TM run on TaWS4 (Pmmn, #59) finished: average DOS within approximately ±0.4 eV of the Fermi level = 0.428 states/eV per atom